DFT results

* HZO(010) (space group P2_1/m, monoclinic), slab thickness = 5.4 Å: PBE0@PBE calculated band gap 5.47 eV